Computed values

- orthorhombic ZnInNO in Pca21: DFT-r2SCAN onset of strong absorption (10 per μm) 2.204 eV, reflectance at 589 nm 17.47 %, refractive index at 589 nm 2.337, extinction coefficient at 589 nm 0.437, refractive index at 193 nm 2.090, extinction coefficient at 193 nm 0.960
- hexagonal Zr3PdAu2Zn3 in P-62m, neutral interstitial hydrogen atom, 27-atom cell, chemical potentials of the pure elements: DFT-PBEsol formation energy -0.14 eV
- trigonal TiSn3S6Se2 in P3m1, antimony on the tin site (site 3 of 3), 1/12 substitution: DFT (LDA) (remark: doubtful: the moment doesn't fit the electron count, so bands are partly filled on this k-mesh) net spin moment of the cell 0.744 μB, largest spin moment on one atom 0.092 μB
- tetragonal Ta3WMo2 in P4/mmm: PBEsol+DMFT calculated band gap 0.00 eV